{"compound": "SiCl2CH3_ads on nickel (111)", "method": "rev-vdW-DF2", "d_min(Si–Ni), adsorbate Si to surface Ni [angstrom]": 2.19, "d_min(Cl–Ni), adsorbate Cl to surface Ni [angstrom]": 2.41, "intra-adsorbate C–H bond length [angstrom]": 1.10, "intra-adsorbate C–Si bond length [angstrom]": 1.88, "intra-adsorbate Si–Cl bond length [angstrom]": 2.20}